Crystal  Symmetry  Theory  Result
2H-CrSe2  -  r²SCAN+rVV10  hole mass (in the ab plane) 1.6 m_e; hole mass (along c) 0.69 m_e
RbInSnCl4  I4mm  r²SCAN+rVV10  theoretical band gap 1.7 eV